Calculations on Be incorporated on the B sublattice in Al7BN8 [No. 8] (alloy with ordered site occupancies) with DD-RSH-CAM (remark: a lower state may be missing; this method missed its lab check on levels) yield an E_ZPL (electron capture, initial charge 0) of 4.42 eV, a Franck-Condon shift dFC for capture of an electron by a center of charge 0 of 1.15 eV, an average vibrational quantum for electron capture by a centre of charge 0 of 72 meV, a lower bound on the HR factor for electron capture at charge 0 of 16.0, a classical nonradiative multiphonon (NMP) barrier for electron capture in charge state 0 of 2.34 eV and a free-to-bound emission peak (radiative electron capture, initial q = 0) of 3.28 eV.
Calculations on interstitial Co in tetragonal rutile SnO2 with DD-RSH-CAM (remark: a lower state may be missing; this method missed its lab check on levels) yield an E_ZPL (electron capture, initial charge +3) of 2.57 eV, a Franck-Condon shift dFC for capture of an electron by a center of charge +3 of 1.05 eV, an average vibrational quantum for electron capture by a centre of charge +3 of 73 meV, a lower bound on the HR factor for electron capture at charge +3 of 14.3, a classical nonradiative multiphonon (NMP) barrier for electron capture in charge state +3 of 0.55 eV and a free-to-bound emission peak (radiative electron capture, initial q = +3) of 1.52 eV.
With DD-RSH-CAM, we obtain for Y on Si's site in α-Si3N4 [P31c] (on the 6c site with 4 N neighbours at a mean 1.74 Å) (remark: this method missed its lab check on levels) an E_ZPL (electron capture, initial charge 0) of 5.17 eV, a Franck-Condon shift dFC for capture of an electron by a center of charge 0 of 1.98 eV, a free-to-bound emission peak (radiative electron capture, initial q = 0) of 3.18 eV and a FWHM at 300 K of the luminescence from electron capture by a centre of charge 0 of 0.92 eV.
Calculations on Cu incorporated on the Mo sublattice in rhombohedral MoS2 with DD-RSH-CAM (remark: this method missed its lab check on levels) yield an E_ZPL (electron capture, initial charge 0) of 1.13 eV, a Franck-Condon shift dFC for capture of an electron by a center of charge 0 of 0.05 eV, a free-to-bound emission peak (radiative electron capture, initial q = 0) of 1.09 eV and a FWHM at 300 K of the luminescence from electron capture by a centre of charge 0 of 0.12 eV.
With DD-RSH-CAM, we obtain for P incorporated on the S sublattice in wurtzite CdS [No. 186] (remark: a charge may not be stable; this method missed its lab check on levels) an E_ZPL (electron capture, initial charge 0) of 1.61 eV, a Franck-Condon shift dFC for capture of an electron by a center of charge 0 of 0.49 eV, an average vibrational quantum for electron capture by a centre of charge 0 of 25 meV, a lower bound on the HR factor for electron capture at charge 0 of 19.3, a classical nonradiative multiphonon (NMP) barrier for electron capture in charge state 0 of 0.65 eV and a free-to-bound emission peak (radiative electron capture, initial q = 0) of 1.13 eV.
Calculations on In incorporated on the Al sublattice in YAl3N4 [No. 8] (ordered alloy, Wyckoff position 2a, coordinated by 4 N at an average distance of 1.96 Å) with r2SCAN with HSE06 band edges (remark: a lower state may be missing) yield a 0–0 transition energy for hole capture starting from charge state -2 of 3.36 eV, a reorganization energy for hole capture by the q = -2 defect of 0.68 eV, an average phonon energy ⟨ħω⟩ for hole trapping at a defect of charge -2 of 56 meV, a Huang–Rhys factor S (lower bound, hole capture, q = -2) of 12.3, a crossing-point barrier for nonradiative multiphonon hole capture by the center in charge state -2 of 2.61 eV and a PL band width W(300 K) for hole capture by the -2 state of 0.52 eV.
Calculations on Er incorporated on the Mg sublattice in periclase (MgO) with r2SCAN with HSE06 band edges + a polaron self-interaction correction (remark: this method missed its lab check on levels) yield a 0–0 transition energy for hole capture starting from charge state 0 of 6.29 eV, a reorganization energy for hole capture by the q = 0 defect of 1.30 eV, an average phonon energy ⟨ħω⟩ for hole trapping at a defect of charge 0 of 72 meV, a Huang–Rhys factor S (lower bound, hole capture, q = 0) of 18.1, a crossing-point barrier for nonradiative multiphonon hole capture by the center in charge state 0 of 4.76 eV and a PL band width W(300 K) for hole capture by the 0 state of 0.77 eV.
With r2SCAN with HSE06 band edges, we obtain for interstitial Si in wurtzite BeO [No. 186] (remark: a lower state may be missing; an unsure finite-size correction) an E_ZPL (electron capture, initial charge +4) of 5.62 eV, a Franck-Condon shift dFC for capture of an electron by a center of charge +4 of 4.01 eV and a FWHM at 300 K of the luminescence from electron capture by a centre of charge +4 of 1.10 eV.
With DD-RSH-CAM, we obtain for Sn incorporated on the P sublattice in In4AsP3 [No. 215] (alloy with ordered site occupancies) (remark: this method missed its lab check on levels) an E_ZPL (electron capture, initial charge 0) of 0.64 eV.
Calculations on interstitial Fe in B4C [Cm] with hybrid DFT (HSE06) (remark: a lower state may be missing; this method missed its lab check on levels) yield a 0–0 transition energy for hole capture starting from charge state 0 of 1.99 eV, a reorganization energy for hole capture by the q = 0 defect of 0.40 eV, an average phonon energy ⟨ħω⟩ for hole trapping at a defect of charge 0 of 69 meV, a Huang–Rhys factor S (lower bound, hole capture, q = 0) of 5.8, a crossing-point barrier for nonradiative multiphonon hole capture by the center in charge state 0 of 1.55 eV and a free-to-bound emission peak (radiative hole capture, initial q = 0) of 1.59 eV.
Calculations on N on F's site in CaF2 [Fm-3m] with DD-RSH-CAM yield an E_ZPL (electron capture, initial charge +1) of 7.29 eV, a Franck-Condon shift dFC for capture of an electron by a center of charge +1 of 6.39 eV, an average vibrational quantum for electron capture by a centre of charge +1 of 71 meV, a lower bound on the HR factor for electron capture at charge +1 of 90.4 and a classical nonradiative multiphonon (NMP) barrier for electron capture in charge state +1 of 0.03 eV.
With r2SCAN with HSE06 band edges, we obtain for Pd incorporated on the Al sublattice in w-AlN an E_ZPL (electron capture, initial charge 0) of 2.82 eV, a Franck-Condon shift dFC for capture of an electron by a center of charge 0 of 0.54 eV, an average vibrational quantum for electron capture by a centre of charge 0 of 85 meV, a lower bound on the HR factor for electron capture at charge 0 of 6.4, a classical nonradiative multiphonon (NMP) barrier for electron capture in charge state 0 of 2.38 eV and a FWHM at 300 K of the luminescence from electron capture by a centre of charge 0 of 0.52 eV.
Calculations on interstitial Ni in Pb2ZrTiO6 [No. 160] with hybrid DFT (HSE06) (remark: a lower state may be missing; this method missed its lab check on levels) yield a 0–0 transition energy for hole capture starting from charge state +1 of 2.09 eV, a reorganization energy for hole capture by the q = +1 defect of 0.66 eV, an average phonon energy ⟨ħω⟩ for hole trapping at a defect of charge +1 of 50 meV, a crossing-point barrier for nonradiative multiphonon hole capture by the center in charge state +1 of 0.76 eV, a free-to-bound emission peak (radiative hole capture, initial q = +1) of 1.43 eV and a PL band width W(300 K) for hole capture by the +1 state of 0.50 eV.
With r2SCAN+rVV10 with HSE06 band edges, we obtain for As incorporated on the B sublattice in hexagonal BN an E_ZPL (electron capture, initial charge +1) of 4.65 eV, a Franck-Condon shift dFC for capture of an electron by a center of charge +1 of 0.72 eV, an average vibrational quantum for electron capture by a centre of charge +1 of 94 meV, a lower bound on the HR factor for electron capture at charge +1 of 7.7, a classical nonradiative multiphonon (NMP) barrier for electron capture in charge state +1 of 5.34 eV and a FWHM at 300 K of the luminescence from electron capture by a centre of charge +1 of 0.63 eV.
Calculations on interstitial Ru in tetragonal perovskite BaTiO3 with DD-RSH-CAM (remark: the perfect host is probably unstable at 0 K; a lower state may be missing; this method missed its lab check on levels) yield a 0–0 transition energy for hole capture starting from charge state +2 of 2.38 eV, a reorganization energy for hole capture by the q = +2 defect of 1.08 eV, an average phonon energy ⟨ħω⟩ for hole trapping at a defect of charge +2 of 62 meV, a Huang–Rhys factor S (lower bound, hole capture, q = +2) of 17.4, a crossing-point barrier for nonradiative multiphonon hole capture by the center in charge state +2 of 0.39 eV and a free-to-bound emission peak (radiative hole capture, initial q = +2) of 1.29 eV.
Calculations on interstitial B in 4H-SiC with r2SCAN with HSE06 band edges (remark: a lower state may be missing) yield an E_ZPL (electron capture, initial charge +2) of 1.58 eV, a Franck-Condon shift dFC for capture of an electron by a center of charge +2 of 0.50 eV, an average vibrational quantum for electron capture by a centre of charge +2 of 70 meV, a lower bound on the HR factor for electron capture at charge +2 of 7.1, a classical nonradiative multiphonon (NMP) barrier for electron capture in charge state +2 of 0.60 eV and a FWHM at 300 K of the luminescence from electron capture by a centre of charge +2 of 0.47 eV.